Computed values

W2AlC (space group Cm) | HSEsol | average volume per atom: 12.8 Å³ per atom
AlSiP (space group R3m, no. 160) | PBEsol0 | calculated bandgap: 2.43 eV
VCu3 (space group I4/mmm), on the lattice of VNi3 | MACE-MPA-0 (machine-learned potential) | lowest zone-center optical phonon frequency (negative if imaginary): 181.8 cm⁻¹
TiMoAu (space group P4/nmm) | SCAN | heat of formation: -0.45 eV/atom
CuLuSe2 (space group P3m1, no. 156) | HSEsol (remark: without LO-TO splitting) | ω_max(Γ): 232 cm⁻¹
MoSi2C3 (space group Imm2) | HSE06 | average volume per atom: 11.1 Å³ per atom
ZrGe5O3 (space group P31m, no. 157) | PBEsol | mass density: 6.270 g/cm3 | mean distance to the closest neighbouring atom: 2.199 angstrom | a-axis length: 5.238 angstrom | lattice parameter c: 5.600 angstrom | avg. NN distance at the Ge site (3 neighbors): 2.411 angstrom
2H-MoTe2 (space group P63/mmc), -1% biaxial strain in the (0001) plane | HSE06 | calculated bandgap: 1.21 eV [experiment: unstrained MoTe2 (2H, P63/mmc): band gap = 1.0 eV (bulk, indirect)]
HfNbRu2N4 (space group P3m1, no. 156) | PBEsol | lowest zone-center optical phonon frequency (negative if imaginary): 31.73 cm⁻¹
YTiO (space group P4/nmm, no. 129) | HSE06 | density of electronic states g(E) within roughly 0.2 eV on either side of the Fermi level: 0.678 states/eV per atom
Li2HfN2 (space group P-3m1, no. 164) | WC | calculated E_g^dir: 2.627 eV
PtCu (space group P4/nmm, no. 129) | WC (remark: doubtful: it includes the strain energy of another functional's geometry) | heat of formation: -0.08 eV/atom
MgTl2SiS4 (space group I-42m) | PET-OMat-S (machine-learned potential) | heat of formation: -0.78 eV/atom
Si7C (space group Amm2, no. 38), (010) plane strained biaxially by -2% | PBEsol | a-axis length: 3.556 angstrom | unit-cell edge length b: 7.459 angstrom | lattice parameter c: 10.14 angstrom | mass density: 2.575 g/cm3 | mean distance to the closest neighbouring atom: 2.124 angstrom | d_min(Si–first shell): 1.975 angstrom
CaMg2La (space group Fm-3m, no. 225) | PBEsol | elastic modulus C44: 31.25 GPa | ν_H: 0.246 | longitudinal sound velocity v_l (polycrystalline): 4.312 km/s | transverse elastic wave velocity in the polycrystal: 2.504 km/s | θ_D^el: 266.0 K
ScAlPAs (space group R3m), +1% biaxial strain in the (11-20) plane | MS-B86bl | E(ε) − E(0): 1.500 meV/atom | direction-averaged in-plane stress σ_ip (positive for tension): 1.140 GPa